Compound  Symmetry  Case  Theory  Result  experiment
MgPtH6  Fm-3m  -  r²SCAN  ΔH$_f$ -0.10 eV per atom  -
LiScSn intermetallic  #194  no spin  r²SCAN  ρ$_{calc}$ 4.69 g/cc; energy of cohesion 3.60 eV per atom; electronic DOS g(E$_F$) 0.282 per eV per atom  -
hafnium ruthenium germanide HfRuGe  #189  -  r²SCAN  volume per atom 16.2 A^3/atom  -
CsAlGe3O8  P42/m  -  r2SCAN+rVV10  rigidity modulus 97 GPa; E 246 GPa  -
GeF$_3$  #225  -  HSE06  calculated E$_g$^dir 5.94 eV; ρ$_{calc}$ 3.26 g/cc; formation energy with respect to competing phases 6 meV per atom  -
TaTe2Cl6  C2/m  -  HSE06  calculated E$_g$^dir 1.66 eV  -
lanthanum nickel antimonide La$_2$NiSb  #62  -  r2SCAN+rVV10  ρ$_{calc}$ 6.90 g/cc; energy of cohesion 4.95 eV per atom  -
Na2(OH)2·3H2O  P2  -  r2SCAN+rVV10  net magnetic moment μ 0.00 μ_B/atom  -
Mg$_2$NBr  #164  -  r²SCAN  ρ$_{calc}$ 3.23 g/cc; energy of cohesion 3.33 eV per atom  -
cesium sodium palladium hydride Cs$_3$NaPd$_2$H$_4$  #63  gap: HSE06, wavelength: 589, thickness: 500  r2SCAN with independent particles and HSE06's gap, where absorption reaches 1 per μm  photon energy at which the absorption coefficient reaches 1 μm⁻¹ 1.55 eV  -
lithium yttrium sulfide LiYS$_2$  #166  -  HSE06  volume per atom 20.2 A^3/atom  -
YMg$_2$Pd$_3$ intermetallic  #164  -  r²SCAN  bulk elastic modulus 97 GPa  -
VOF  P42/m  -  PBE  ΔH$_f$ -2.54 eV per atom  -
Cs2RbMnCl6  P-1  -  r2SCAN+rVV10  volume per atom 31.0 A^3/atom  -
BaCaFeRuO$_6$  #146  -  r²SCAN  calculated energy band gap 1.09 eV  -
lanthanum zinc cobalt oxide La$_2$ZnCoO$_6$  #148  -  r2SCAN+U  ρ$_{calc}$ 7.13 g/cc; formation energy with respect to competing phases -4 meV per atom  -
zinc gallium tin phosphide Zn$_7$Ga$_{11}$Sn$_7$P$_{25}$  #1  -  r²SCAN  ΔH$_f$ -0.38 eV per atom  -
SrMgPF  #129  -  r2SCAN+rVV10  volume per atom 19.6 A^3/atom  -
CaMnGa  P4/nmm  -  r²SCAN  net magnetic moment μ 1.32 μ_B/atom  -
mercury bromide HgBr$_2$  #36  -  r2SCAN+D4  ρ$_{calc}$ 6.08 g/cc; formation energy with respect to competing phases -135 meV per atom  density 6.05 g/cm³ (298 K)
layered LiCoO2  R-3m  -  r2SCAN+rVV10  net magnetic moment μ 0.00 μ_B/atom  -
Na$_2$BaGeO$_4$  #121  -  r²SCAN  net magnetic moment μ 0.00 μ_B/atom  -
colquiriite-type LiCaVF$_6$  -  -  r²SCAN  volume per atom 12.4 A^3/atom  -
Mg2BeN2  P21/c  -  r²SCAN  ΔH$_f$ -0.93 eV per atom  -
TiOF$_2$  #98  element: K  r2SCAN+U  absolute value of the volume change per inserted potassium atom 7.9 Å3; average K insertion potential 2.89 V; interstitial potassium storage capacity 60 mAh/g  -
KMgBi intermetallic  #129  -  HSEsol  net magnetic moment μ 0.00 μ_B/atom  -
CsMg4Bi3  Cmcm  -  HSE06  calculated E$_g$^dir 0.63 eV  -
cubic Cs$_3$Sb  -  -  r2SCAN+rVV10  ρ$_{calc}$ 4.61 g/cc; formation energy with respect to competing phases 5 meV per atom; energy of cohesion 1.86 eV per atom  density 4.4 g/cm³ (cubic)
LiMgBO3  C2/c  -  PBE0  calculated E$_g$^dir 7.54 eV; ρ$_{calc}$ 2.63 g/cc; formation energy with respect to competing phases -14 meV per atom  -
Tl$_4$Cu$_3$O$_4$Br$_2$  #123  -  r2SCAN+rVV10  ΔH$_f$ -0.74 eV per atom  -
gadolinium vanadium carbide GdVC$_2$  #194  -  r²SCAN  formation energy with respect to competing phases 37 meV per atom  -
K5Co3O8  P1  -  r2SCAN+U  calculated E$_g$^dir 1.63 eV  -